RPBE ΔSCF on r2SCAN+rVV10 geometries run on clean (010)-oriented NiSi surface (Pnma convention, b shorter than a and c), Ta atom (in C8H24N4Ta; bonded to 4 N, and to 2 Ni of the surface) of reacted Ta(NMe2)5 (split into C8H24N4Ta (on Ni and Si) and C2H6N (on Ni and Si)), coverage 0.44 × 10¹⁴ cm⁻² (remark: its lab check passed, but had no case like this; the thin slab distorts; the surface is metastable, as it has a lower form; its calibration, in a metal, may not carry over; other products may be lower; less sure for a transition metal in a compound) finished: Ta 4f7/2 BE (vs. EF, one-point calibration to experiment) = 24.07 eV